DFT results

| formula | case | theory | remark | ⁷¹Ga quadrupole coupling constant (C_Q) [MHz] |
|---|---|---|---|---|
| low-density amorphous InGaZnO<sub>4</sub> (5.53 g/cm³) | Ga atom (bonded to 4 O; 3.84 Å from the defect) at interstitial H (charge -1; as a hydroxyl; nearest metals Ga at 2.4 Å, Zn at 2.5 Å, Zn at 2.5 Å, Zn at 2.9 Å and Ga at 3.1 Å) | HSE06 on r²SCAN geometries | such values missed their lab check; a learned potential made the glass; it may ionize in a larger cell; metals trap two of the electrons, and in HSE06 such forms are almost never as stable as charge +1; includes a lasting rearrangement of the glass; the sign means little, as η is near 1 | 13.8 |